r2SCAN predicts that NaO2 in Pbca has a calculated band-gap energy of 0.2 eV. r2SCAN predicts that Cu11Ga3 in #38 has a calculated band-gap energy of 0.0 eV.